Calculated properties

| Formula | Space group | Method | Lightness in the CIE L*a*b* color space | Color coordinate a* | b* | Chroma (C*ab) |
|---|---|---|---|---|---|---|
| scandium iridium germanide (Sc2Ir3Ge) | R-3m | DFT (r2SCAN) | 81 | -4 | 4 | 6 |